ruthenium (0001) bearing a complete H adlayer in the fcc positions, surface Ru atom (bonded to 2 H and 9 Ru; level with the adsorbate-free surface's top heavy atom; one of 2 alike) beside reacted 3-hexyne (turned into C6H11 (with H from the slab, on H and Ru)), adsorbed at an areal density of 0.99/nm² | r2SCAN on r2SCAN+rVV10 geometries (remark: other products may be lower) | Bader charge of Ru (ground state): 0.15 e | Bader charge of Ru (with the core hole, counting its charge): -0.16 e